(0001)-oriented AlN with three-quarters of a monolayer of fluorine atoms, referenced to the topmost aluminum layer, surface Al atom (bonded to 3 N, and to C of the adsorbate; 1.8 Å below the adsorbate-free surface's top heavy atom) beside reacted ZnEt2 (split into C2H5Zn (on F) and C2H5 (on Al)), coverage 1.00 × 10¹⁴ cm⁻² by r²SCAN ΔSCF on r²SCAN+rVV10 geometries (remark: its lab check passed, but had no case like this; the slab has an unscreened polarization field; the slab's own field lowers the top's lines by roughly 0.55 eV against the substrate's; its calibration, in a metal, may not carry over; other products may be lower) -> Al 2p3/2 binding energy (referenced to the vacuum level of the adsorbate-free surface, calibrated to one measured line) 80.50 eV
clean Al(111) surface, surface Al atom (bonded to 9 Al, and to O of the adsorbate; 0.1 Å above the adsorbate-free surface's top heavy atom; one of 3 alike) beside reacted N2O (split into N2 (with no bond to the surface) and O (on Al)), coverage 0.91 × 10¹⁴ cm⁻² by RPBE ΔSCF on r²SCAN+rVV10 geometries (remark: its lab check passed, but had no case like this; other products may be lower) -> Al 2p3/2 core-level binding energy (CLBE, Fermi-level reference, aligned to one measured peak) 73.13 eV, Al 2p3/2 relative binding energy (substrate line set to zero) 0.48 eV
pristine (1-102) facet of α-phase Al2O3, surface Al atom (bonded to 5 O, and to S of the adsorbate; level with the adsorbate-free surface's top heavy atom) beside reacted H2S (split into SH (on Al) and H (on O)), coverage 0.82 × 10¹⁴ cm⁻² by HSE06 ΔSCF on r²SCAN+rVV10 geometries (remark: its lab check passed, but had no case like this; its calibration, in a metal, may not carry over; other products may be lower) -> Al 2p3/2 binding energy (referenced to the vacuum level of the adsorbate-free surface, calibrated to one measured line) 78.91 eV
Cl-terminated α-cristobalite SiO2(101) (4.9 Cl/nm²), Al atom (in C2H6Al; bonded to 2 C, and to Cl of the surface) of reacted AlMe3 (split into C2H6AlCl (with Cl from the slab, with no bond to the surface) and CH3 (on Si)), coverage 0.61 × 10¹⁴ cm⁻² by PBEsol ΔSCF on r²SCAN+rVV10 geometries (remark: its lab check passed, but had no case like this; its calibration, in a metal, may not carry over; other products may be lower) -> Al 2p3/2 binding energy (referenced to the vacuum level of the adsorbate-free surface, calibrated to one measured line) 79.21 eV